DFT results

DFT-r2SCAN run on KC3O5N4H (space group P-1, No. 2) finished: mean atoms-in-molecules (AIM) charge on K = 0.90 e, mean atoms-in-molecules (AIM) charge on C = 1.10 e, mean atoms-in-molecules (AIM) charge on O = -0.60 e, mean atoms-in-molecules (AIM) charge on N = -0.35 e, mean atoms-in-molecules (AIM) charge on H = 0.19 e